amorphous SiO2 surface bearing 4.1 OH groups per nm², reaction O-H* + MoF6 → O-MoF5* + HF at a full inhibitor layer of trimethoxy(propyl)silane (bound by Si(nPr)(OMe)3 + H* → SiC5H13O2* + CH4O; 2.8 per nm²), 1.45 nm² supercell, gas pressure 10 Pa by transition-state theory on rev-vdW-DF2//r²SCAN+rVV10 (remark: not checked against measurements; one patch of a glass that a learned potential made; the slab has a lower form; with estimated vibrations) → log10 of the first-order rate constant for reaction of the adsorbed species, in s⁻¹, at 400 °C -5.4
pristine TiN(100), reaction Ru(dmbd)(CO)3 → Ru(CO)3* + dmbd* (Ru(dmbd)(CO)3 = tricarbonyl(2,3-dimethylbutadiene)ruthenium) at a full inhibitor layer of acetylacetone (enol) (bound by Hacac → C5H7O2* + ½ H2; 3.4 per nm²), less one molecule per cell,, 1.78 nm² supercell, gas pressure 10 Pa by transition-state theory on rev-vdW-DF2//r²SCAN+rVV10 (remark: not checked against measurements; from a constrained structure, not a true saddle; its electronic state is in doubt; with estimated vibrations) → log10 of the first-order rate constant for reaction of the adsorbed species, in s⁻¹, at 250 °C -17.1
H-capped silicon (100)-(2×1) surface, one H on each atom of the dimers, reaction Si-H* + MoOF4 → Si-(MoOF4·H)*, 1.18 nm² supercell, gas pressure 10 Pa by transition-state theory on HSE06-D3(BJ)//r²SCAN+rVV10 (remark: r2SCAN+rVV10 missed its lab check on sticking probabilities; an electron probably moves on adsorption; its electronic state is in doubt; with estimated vibrations) → log10 of the first-order rate constant for reaction of the adsorbed species, in s⁻¹, at 250 °C 0.9
amorphous TiO2 surface bearing 4.1 OH groups per nm², reaction O-[C3H9Si]* + Ru(EtCp)2 → O-Ru(EtCp)* + [C3H9Si]EtCp (Ru(EtCp)2 = bis(ethylcyclopentadienyl)ruthenium) at a full inhibitor layer of (dimethylamino)trimethylsilane (bound by SiMe3(NMe2) + H* → SiC3H9* + C2H7N; 3.4 per nm²), less one molecule per cell,, 1.46 nm² supercell, gas pressure 10 Pa by transition-state theory on HSE06-D3(BJ)//r²SCAN+rVV10 (remark: not checked against measurements; one patch of a glass that a learned potential made; with estimated vibrations) → log10 of the first-order rate constant for reaction of the adsorbed species, in s⁻¹, at 250 °C -29.4
amorphous Si3N4 with 4.3 NH2 and 4.3 NH per nm², carrying the product of Ru(dmbd)(CO)3 → Ru(dmbd)(CO)2* + CO, reaction Ru(dmbd)(CO)2* + H2 → RuH(CO)2(dmbd·H)*, 1.16 nm² supercell, gas pressure 10 Pa by transition-state theory on optB88-vdW//r²SCAN+rVV10 (remark: not checked against measurements; a higher saddle may lie on the way; its edge-sharing tetrahedra may be unusually reactive; one patch of a glass that a learned potential made; the slab has a lower form) → log10 of the first-order rate constant for reaction of the adsorbed species, in s⁻¹, at 250 °C 1.0
F-terminated amorphous Al2O3 (7.2 F nm⁻²), reaction F* + MoOCl4 → MoOFCl4* (bound by one of its O in the place of that F), 1.11 nm² supercell, gas pressure 10 Pa by transition-state theory on ωB97M-V//r²SCAN+rVV10 (remark: r2SCAN+rVV10 missed its lab check on sticking probabilities; includes a rearrangement of the surface; one patch of a glass that a learned potential made; the slab has a lower form; with estimated vibrations) → log10 of the first-order rate constant for reaction of the adsorbed species, in s⁻¹, at 250 °C -1.6
clean (111) facet of Cu, reaction Ru(EtCp)2 → Ru(EtCp)* + EtCp* (Ru(EtCp)2 = bis(ethylcyclopentadienyl)ruthenium) at a full inhibitor layer of 1,3-dimethylimidazol-2-ylidene (bound by IMe → C5H7N2* + ½ H2; 3.4 per nm²), 1.48 nm² supercell, gas pressure 10 Pa by transition-state theory on rev-vdW-DF2//r²SCAN+rVV10 (remark: not checked against measurements; a surface atom is drawn up, over an unknown barrier; from a constrained structure, not a true saddle; with estimated vibrations) → log10 of the first-order rate constant for reaction of the adsorbed species, in s⁻¹, at 250 °C -23.0
clean (0001) facet of Ru, reaction [C3H8N]* + Hf(NMe2)4 → NMe2* + [C3H8N]Hf(NMe2)3* (Hf(NMe2)4 = tetrakis(dimethylamido)hafnium) at a full inhibitor layer of trimethylamine (bound by NMe3 → C3H8N* + ½ H2; 3.2 per nm²), 1.57 nm² supercell, gas pressure 10 Pa by transition-state theory on rev-vdW-DF2//r²SCAN+rVV10 (remark: not checked against measurements; from a constrained structure, not a true saddle; the true top may be higher; with estimated vibrations) → log10 of the first-order rate constant for reaction of the adsorbed species, in s⁻¹, at 250 °C -4.5
pristine NiAl(110), reaction Hf(NMe2)4 → Hf(NMe2)3* + NMe2* (Hf(NMe2)4 = tetrakis(dimethylamido)hafnium) at a full inhibitor layer of aniline (bound by aniline → C6H6N* + ½ H2; 4.3 per nm²), 0.92 nm² supercell, gas pressure 10 Pa by transition-state theory on optB88-vdW//r²SCAN+rVV10 (remark: not checked against measurements; from a constrained structure, not a true saddle; its electronic state is in doubt; the inhibitors move aside, over an unknown barrier; with estimated vibrations) → log10 of the first-order rate constant for reaction of the adsorbed species, in s⁻¹, at 250 °C -38.5
hydroxylated m-ZrO2(-111), bridging OH coverage 4.5 nm⁻², reaction [C5H13O2Si]* + HfCl4 → Cl* + [C5H13O2Si]HfCl3* at a full inhibitor layer of trimethoxy(propyl)silane (bound by Si(nPr)(OMe)3 + H* → SiC5H13O2* + CH4O; 2.3 per nm²), 1.33 nm² supercell, gas pressure 10 Pa by transition-state theory on rev-vdW-DF2//r²SCAN+rVV10 (remark: not checked against measurements; from a constrained structure, not a true saddle; the constraint may raise the top; with estimated vibrations) → log10 of the first-order rate constant for reaction of the adsorbed species, in s⁻¹, at 250 °C -0.7
amorphous RuO2 film on Ru(0001) bearing 3.8 OH/nm² (model of the native oxide on Ru), reaction MoOCl4 → MoOCl3* + Cl*, 1.57 nm² supercell, gas pressure 10 Pa by transition-state theory on rev-vdW-DF2//r²SCAN+rVV10 (remark: this method missed its lab check on sticking probabilities; a lower path may exist; a structure isn't fully relaxed; includes a rearrangement of the surface; its electronic state is in doubt; one patch of a glass that a learned potential made; with estimated vibrations) → log10 of the first-order rate constant for reaction of the adsorbed species, in s⁻¹, at 250 °C 3.2
bare W(110), reaction Hf(MeCp)2Me(OMe) → C14H19HfO* + H* (by C-H scission; Hf(MeCp)2Me(OMe) = methoxo(methyl)bis(methylcyclopentadienyl)hafnium) at a full inhibitor layer of butylphosphonic acid (bound by BuPO3H2 → PC4H10O3* + ½ H2; 5.4 per nm²), 1.48 nm² cell, gas at 10 Pa by transition-state theory on rev-vdW-DF2//r²SCAN+rVV10 (remark: not checked against measurements; from a constrained structure, not a true saddle; the inhibitors move aside, over an unknown barrier; with estimated vibrations) → log10 of the first-order rate constant for reaction of the adsorbed species, in s⁻¹, at 250 °C -68.2